Calculated properties

VSnS3Se (Ima2) was studied in HSE, where its mean density of states in a window of roughly ±0.4 eV centred on EF equals 0.183 states/eV per atom, its near-EF spin polarization equals 75.66 % and its maximum spin magnetic moment on a single atom equals 1.204 μB.